Within r²SCAN, the (10-12) surface of SrAs2O6 in P63/mcm, no. 193 (terminated by 2 O over As) is found to have a filled surface-state level above E_v of 0.71 eV and a directionally averaged tensile surface stress of 0.8 N/m.